According to r²SCAN, Ag at the Σ7 (321)[-111] symmetric tilt grain boundary in bcc Mo (one solute atom per 0.93 nm²) (remark: only its sign was checked against measurements) has a Rice-Wang strengthening energy per solute atom (positive = strengthening, negative = embrittling), solute in its most stable site on either fracture surface of -1.46 eV and a segregation-induced change in ideal work of fracture per unit area, solute at its most stable site on either fracture surface of -0.25 J m-2.
According to r²SCAN, H solute at the Cu(111)∥bcc-Ta(110) CSL interface (0.78 nm² of interface per solute atom, supercell with 14:10 surface cells, rotation angle 10.2°, in-plane strains in Ta of 3.1% and -2.7%) (remark: this method missed its lab check; an idealized interface, with no sites tried inside the Ta; the conductor would break within itself first) has a Δ(2γ_int) per solute atom in the Rice-Wang model, solute on the Ta fracture surface (negative = embrittling) of -0.68 eV and a change in the Griffith work of interfacial separation due to the solute (solute on the Ta fracture surface) of -0.14 J m-2.
According to RPBE, sigma-5 (210)[001] symmetric tilt grain boundary in fcc Cu with F impurity (1 solute atom per 0.86 nm²) (remark: only its sign in r2SCAN was checked against measurements) has a Rice-Wang strengthening energy per solute atom (positive = strengthening, negative = embrittling), solute in its most stable site on either fracture surface of -1.52 eV.
At the RPBE level, Pt at the (101̄2)[12̄10] symmetric tilt grain boundary of hcp Ru (1 solute atom per 0.69 nm²) (remark: only its sign in r2SCAN was checked against measurements) shows a ΔW_sep per solute atom (Rice-Wang), as-cleaved solute site, negative for embrittlement of -0.25 eV.
At the GGA-PBEsol level, S segregated to the coincidence interface between Cu(001) and TiN(001) (1 solute per 0.83 nm², 13:9 surface unit cell match, twist angle 33.7°, TiN strain 1.5% and 1.5%) (remark: the same calculation in r2SCAN missed its lab check; an idealized interface, with no sites tried inside the TiN) shows a Δ(2γ_int) per solute atom in the Rice-Wang model, solute on the Cu fracture surface (negative = embrittling) of -1.99 eV.
At the RPBE level, Cu substituting for Co at the coincidence interface of Si-terminated CoSi2(111) with Ta-terminated WC-type TaN(0001) (1 solute per 0.86 nm², 7:12 surface unit cell match, twist angle 10.9°, TaN strain -2.2% and -2.2%) (remark: the same calculation in r2SCAN missed its lab check; an idealized interface, with no sites tried inside the TaN; the conductor would break within itself first) shows a Rice-Wang change in cleavage work per impurity atom (negative when embrittling), impurity left on the TaN side of the cleaved interface of 0.13 eV.
At the RPBE level, Ti at the coincidence interface of Cu(111) with Ta-terminated trigonal Ta2N(0001) (one solute atom per 0.72 nm², matched at 13:9 surface cells, rotated by 13.9°, Ta2N strained by -1.2% and -1.2%) (remark: the same calculation in r2SCAN missed its lab check; an idealized interface, with no sites tried inside the Ta2N; the conductor would break within itself first) shows a Rice-Wang change in cleavage work per impurity atom (negative when embrittling), impurity left on the Ta₂N side of the cleaved interface of 0.59 eV.
At the GGA-PBEsol level, Ru at the Mo(110)/TiN(111) coincidence interface with Ti-terminated TiN (1 solute per 0.98 nm², 14:13 surface unit cell match, twist angle 0.8°, TiN strain 0.2% and -2.7%) (remark: the same calculation in r2SCAN missed its lab check; an idealized interface, with no sites tried inside the TiN) shows a Δ(2γ_int) per solute atom in the Rice-Wang model, solute on the Mo fracture surface (negative = embrittling) of 0.03 eV.
According to r²SCAN, Co at the metal/ceramic-type coincidence boundary joining Cu(111) to the Si-terminated (111) face of 3C-SiC (1 solute per 0.72 nm², 13:9 surface unit cell match, twist angle 13.9°, SiC strain -1.4% and -1.4%) (remark: this method missed its lab check; an idealized interface, with no sites tried inside the SiC; the conductor would break within itself first; includes a transfer of charge that parted faces wouldn't have) has a Rice-Wang change in cleavage work per impurity atom (negative when embrittling), impurity left on the SiC side of the cleaved interface of 0.24 eV and a change in Griffith work of interfacial separation due to the solute, per unit area, solute on the SiC free surface after cleavage of 0.05 J m-2.
At the r²SCAN level, Si at the coincidence interface of Ru(0001) with Al-terminated α-Al2O3(0001) (1 solute per 0.76 nm², 3:1 surface unit cell match, twist angle 30°, Al₂O₃ strain -1.6% and -1.6%) (remark: this method missed its lab check; an idealized interface, with no sites tried inside the Al2O3; the cell's two interfaces act on each other across the thin layer) shows a Δ(2γ_int) per solute atom in the Rice-Wang model, solute on the Ru fracture surface (negative = embrittling) of -0.59 eV and a change in the Griffith work of interfacial separation due to the solute (solute on the Ru fracture surface) of -0.12 J m-2.
According to GGA-PBEsol, Si substituting for Al at the coincidence interface of Al₃Sc(111) with Ti-terminated TiN(111) (1 solute per 0.87 nm², 1:4 surface unit cell match, twist angle 0°, TiN strain -3.4% and -3.4%) (remark: the same calculation in r2SCAN missed its lab check; an idealized interface, with no sites tried inside the TiN; the conductor would break within itself first) has a Rice-Wang change in cleavage work per impurity atom (negative when embrittling), impurity left on the TiN side of the cleaved interface of 0.94 eV.
At the RPBE level, W at the coincidence interface of Ru(0001) with Ta-terminated WC-type TaN(0001) (one solute atom per 1.01 nm², matched at 16:13 surface cells, rotated by 13.9°, TaN strained by 2.2% and 2.2%) (remark: the same calculation in r2SCAN missed its lab check; an idealized interface, with no sites tried inside the TaN; the conductor would break within itself first) shows a Rice-Wang change in cleavage work per impurity atom (negative when embrittling), impurity left on the TaN side of the cleaved interface of 1.63 eV.